| Compound | Symmetry | System | Functional | Remark | Result |
|---|---|---|---|---|---|
| Ir(CO) + CO dissociation channel of the isolated Ir(CO)2 molecule | - | - | PBE0-D3(BJ)//ωB97X-D3(BJ) | not checked against measurements | bond dissociation energy at 0 K 2.18 eV |
| beta-Ga2O3 | C2/m | vacancy-H pair (V(Ga)–H(i)), charge -1, spin 1/2, on the Ga site with 4 O at a mean 1.84 Å, about Cs symmetry, nucleus: Ga with 6 O at 1.95 to 2.05 Å, part of the defect, 3.66 Å from the atom with the most spin | HSE06 | - | quadrupole coupling eQVzz/h of ⁶⁹Ga 18.6 MHz; field-gradient asymmetry η 0.49; net spin on the atom (in its Voronoi cell) 0.000 electrons |